DFT results

wurtzite ZnO, defect pair of a Na-for-Zn substitution and a F-for-O substitution (NaZn–FO), net charge 0 e / r²SCAN / q_Bader(O) averaged over 2 atoms 3.7 Å from the defect center -1.27 e / q_Bader(O) averaged over 2 atoms 4.0 Å from the defect center -1.27 e / q_Bader(Zn) averaged over 2 atoms 4.2 Å from the defect center 1.27 e
β1-V2H, r²SCAN meta-GGA geometry, axes labelled c, a, b from longest to shortest / r²SCAN + Boltzmann transport with a constant mean free path (remark: not checked against measurements; the lattice has imaginary phonons at 295 K in one or more functionals) / [ρ(B) − ρ(0)]/ρ(0) (orbital, B ⊥ J, mean of three axes, Bλ = 100 T nm) 0.60 % / [ρ(B) − ρ(0)]/ρ(0) (orbital, B ⊥ J, mean of three axes, Bλ = 1000 T nm) 19 % / orbital magnetoresistance with field parallel to current (average of three axes, B times mean free path = 100 T nm) 0.32 % / orbital magnetoresistance with field parallel to current (average of three axes, B times mean free path = 1000 T nm) 11 %